Simulation summary

1. LaScO3 [P3m1], on the lattice of LaLuO3: SCAN conduction-band effective mass 1.70 m_0
2. calcite-type BO3V [R-3c], +1% (0001) biaxial strain, out-of-plane dimension fixed: SCAN largest single-site spin moment (m_max) 1.906 μ_B
3. CMoSnTa [Pmm2]: LDA D(E) averaged from about 0.2 eV below to about 0.2 eV above E_F 0.511 states/eV per atom, Fermi-surface average of v_F 3.736 10⁵ m/s
4. O8V3W [Cmmm]: SevenNet-l3i5 (machine-learned potential) (remark: without LO-TO splitting) ω_max(Γ) 820 cm-1